First-principles data

Compound & Space group & Case & Functional & Electronic density of states near the Fermi level (within about 0.2 eV) [states/eV per atom] \\
\hline
(10-10) ThPtIn surface & No. 189 & 19.5 Å slab & HSE06 & 0.480 \\
(001) Cu$_{2}$ZrTe$_{3}$ surface & No. 12 & 7.1 Å slab & BEEF-vdW & 0.123 \\